First-principles data

| Compound | Method | Remark | Result |
|---|---|---|---|
| Sn (100) [I41/amd] on TiC (100) [Fm-3m] | r2SCAN+rVV10 | - | work of separation W_sep 1.61 J m⁻²; shortest nearest-neighbor distance across the interface 2.32 angstrom; work function of the film minus that of the substrate -0.574 eV |
| ScSb (100) [Fm-3m] on BaMoO4 (001) [I41/a], lattice match 2 | r2SCAN+rVV10 | this method failed a lab check: work of separation | work of separation W_sep 0.671 J m⁻² |